Calculated properties

According to r2SCAN+SOC, an Ir<sub>V</sub><sup>0</sup> center in Ir<sub>2</sub>WV (P4/mmm, no. 123) (calculated in a cell of 32 atoms) has a D(E) averaged from about 0.4 eV below to about 0.4 eV above E<sub>F</sub> of 0.672 states/eV per atom.

At the r2SCAN level, Hg<sub>2</sub>SeTe (R3m, no. 160) shows a formation enthalpy of -0.2 eV per atom.

According to WC, Sr2Pt3AgAl4 (P-4m2) has a D(E) averaged from about 0.4 eV below to about 0.4 eV above E<sub>F</sub> of 0.535 states/eV per atom.

At the HSE06 level, Sn<sub>2</sub>Pb<sub>2</sub>S<sub>3</sub>Te (P-1, no. 2) shows a calculated widest gap in the density of states around E<sub>F</sub> of 0.334 eV and a calculated highest occupied to lowest unoccupied eigenvalue gap of 0.334 eV.

According to PBEsol, a neutral Ru vacancy in a sheet of Ag2RuBr6 (36-atom cell, from the pure elements) (remark: doubtful) has an E<sub>f</sub> of 1.9 eV.

At the r2SCAN level, PdCu2Ag6 (Immm) shows a volume of 16 Å³ per atom.

At the PBEsol level, the (100) surface of V7Ru (I4/mmm) (4.2 Å film) shows a D(E) averaged from about 0.2 eV below to about 0.2 eV above E<sub>F</sub> of 1.642 states/eV per atom.

According to HSE06, a V<sub>Y</sub><sup>0</sup> center in Al<sub>2</sub>Sc<sub>3</sub>YN<sub>6</sub> (P-3m1, no. 164) (calculated in a cell of 48 atoms) (remark: doubtful: the moment doesn't fit the electron count, so bands are partly filled on this k-mesh) has a calculated widest gap in the density of states around E<sub>F</sub> of 1.094 eV, a calculated highest occupied to lowest unoccupied eigenvalue gap of 0.000 eV, a net spin magnetisation per cell of 2.5 μ_B and a highest spin moment of any atom of 0.229 μ_B.

At the PBEsol level, MgMnRhPt (F-43m) shows a lowest zone-centre optic mode frequency (negative when imaginary) of 148.4 cm⁻¹.

At the SevenNet-l3i5+D3(BJ) (machine-learned potential) level, In<sub>5</sub>P<sub>3</sub>As<sub>2</sub> (C2, no. 5) shows a Voigt–Reuss–Hill shear modulus of 29.78 GPa, a polycrystalline Young's modulus (Hill) of 77.04 GPa, a ν<sub>VRH</sub> of 0.293, a Vickers hardness (empirical model) of 4.497 GPa, a longitudinal wave velocity of the polycrystalline aggregate of 4.486 km s⁻¹ and a transverse acoustic velocity v<sub>T</sub> in polycrystalline form of 2.426 km s⁻¹.

At the TM level, Ag12InSn3 (P4/mmm) shows a D(E) averaged from about 0.4 eV below to about 0.4 eV above E<sub>F</sub> of 0.328 states/eV per atom.

At the PBEsol level, the USeTe(110) surface (Pnma, no. 62) (5.5 Å thick film) shows a D(E) averaged from about 0.2 eV below to about 0.2 eV above E<sub>F</sub> of 1.641 states/eV per atom, a spin polarization near E<sub>F</sub> of 92.20 % and a highest spin moment of any atom of 2.053 μ_B.